Calculated properties

thallium tetrachloroaurate (P-1) | r2SCAN+rVV10 | formation enthalpy: -0.8 eV/atom
Ra3Pd2PtCd3 (P-62m) | DFT-r2SCAN | formation enthalpy: -0.5 eV/atom
NaBP2O7 (Aem2) | r2SCAN+rVV10 | formation enthalpy: -2.4 eV/atom
YbZn2Ga2 (I4/mmm) | DFT-r2SCAN | formation enthalpy: -0.5 eV/atom
Zr2Cd (I4/mmm) | DFT-r2SCAN | formation enthalpy: -0.1 eV/atom
KHoS2 (R-3m) | r2SCAN+rVV10 | formation enthalpy: -2.2 eV/atom
double perovskite K2NaAlH6 | r2SCAN+rVV10 | formation enthalpy: -0.4 eV/atom
Na3BaTl2 (P6/mmm) | DFT-PBEsol | formation enthalpy: -0.2 eV/atom